Calculated properties

DFT (PBEsol) run on MoAlB MAB phase in Cmcm, W substituting for Mo, 10% W finished: density of states within about 0.4 eV of the Fermi level = 0.223 states/eV per atom
LAK run on CGePbSi in R3m, no. 160, phosphorus-for-carbon substitution (P_C), P doping level: 14.3% finished: density of states within about 0.4 eV of the Fermi level = 0.117 states/eV per atom
SCAN run on CGe2Si3 in I-4m2, no. 119 finished: density of states within about 0.4 eV of the Fermi level = 0.081 states/eV per atom
DFT (PBEsol) run on body-centered cubic Sr, cesium substitutional (Cs_Sr), Cs doping level: 12.5% (remark: doubtful: the average over energy may be far from the value at the Fermi level itself, and can even change the other way) finished: density of states within about 0.4 eV of the Fermi level = 1.303 states/eV per atom